compound & space group & theory & formation enthalpy [eV/atom] \\
\hline
Ti₄FeIr₃ & I4/mmm & r2SCAN meta-GGA & -0.79 \\